Simulation summary

## Hf<sub>3</sub>Fe<sub>7</sub>Co<sub>2</sub> (space group R-3m)
r2SCAN results
sizes of spin moments (with spin-orbit coupling, Co): 1.74 μB
net spin moment (with spin-orbit coupling): 17.29 μB per formula unit

## Sc2Co2Sn (space group C2/c)
r2SCAN results
sizes of spin moments (with spin-orbit coupling, Co): 1.23 μB

## PuIn<sub>3</sub> (space group Pm-3m)
r2SCAN results
sizes of spin moments (with spin-orbit coupling, Pu): 5.03 μB

## NiIn<sub>2</sub>PuO<sub>8</sub> (space group C2/m)
r2SCAN+U results
sizes of spin moments (with spin-orbit coupling, Ni): 1.06 μB
sizes of spin moments (with spin-orbit coupling, Pu): 1.00 μB

## Ce-Ru-Sn compound CeRu4Sn6 (space group I-42m)
r2SCAN results
sizes of spin moments (with spin-orbit coupling, Ce): 0.68 μB

## V<sub>2</sub>IrSi<sub>2</sub> (space group P4/mbm)
r2SCAN results
sizes of spin moments (with spin-orbit coupling, V): 1.35 μB

## SrTaF<sub>6</sub> (space group R-3m)
r2SCAN results
sizes of spin moments (with spin-orbit coupling, Ta): 0.38 μB

## Na<sub>4</sub>MnSc<sub>3</sub>Te<sub>8</sub> (space group R-3m)
r2SCAN+rVV10 results
sizes of spin moments (with spin-orbit coupling, Mn): 4.25 μB
net spin moment (with spin-orbit coupling): 4.18 μB per formula unit